Calculated properties

Calculations on a V_Bi (q = 0) center in SrBi2O6 (P-31m) (relative to the pure elements, supercell of 27 atoms) with WC (remark: doubtful: it includes the strain energy of another functional's geometry) yield an E_f of 7.56 eV.

Calculations on a V_La (q = 0) center in LaPd7 (Fm-3m) (in the palladium-rich limit, using a cell of 32 atoms) with BEEF-vdW (remark: doubtful: it includes the strain energy of another functional's geometry) yield an E_f of 0.58 eV.

With PBEsol+D3(BJ)-ATM, we obtain for a neutral Si vacancy in NpAu2Si2 (I4/mmm) (25-atom cell, from the pure elements) (remark: doubtful: it includes the strain energy of another functional's geometry) an E_f of 1.31 eV.

Calculations on a neutral Pt vacancy in Ra2ScPtO6 (Fm-3m) (40-atom cell, from the pure elements) with r2SCAN meta-GGA yield an E_f of 8.82 eV.

Calculations on a neutral Ru-on-Si antisite in RuCo3Si8 (Fmmm) (24-atom cell, from the pure elements) with BEEF-vdW (remark: doubtful: it includes the strain energy of another functional's geometry) yield an E_f of 0.73 eV.

With optB88-vdW, we obtain for a neutral Y-on-In antisite (site 3 of 3) in Y3Sc2In3N8 (Cm) (32-atom cell, from the pure elements) (remark: doubtful: it includes the strain energy of another functional's geometry) an E_f of -4.27 eV.

With GAM, we obtain for a V_Sn (q = 0) center in Y2InSn2 (P4/mbm) (relative to the pure elements, supercell of 30 atoms) (remark: doubtful: it includes the strain energy of another functional's geometry) an E_f of 1.36 eV.

With r2SCAN meta-GGA, we obtain for a Nb_i (q = 0) center in NbAgIn2 (P4/mmm) (relative to the pure elements, supercell of 32 atoms) an E_f of 4.48 eV.